DFT results

DFT-r2SCAN run on amorphous In-Ga mixed oxide with a molar In-to-Ga ratio of 1:1, H atom (neighbours In at 1.80 Å (which has 4 O), Ga at 1.92 Å (4 O); nearest O at 2.51 and 2.69 Å; H at 2.05 Å) at an O vacancy holding two H (charge 0; as two H on metals; the missing O was bonded to 2 In and 2 Ga; nearest metals Ga at 2.2 Å, Ga at 2.2 Å, In at 2.3 Å, In at 2.8 Å and In at 3.4 Å) (remark: such values missed their lab check, which had only other elements; a learned potential made the glass) finished: quadrupolar coupling C_Q(²H) = 0.061 MHz, η (EFG) = 0.15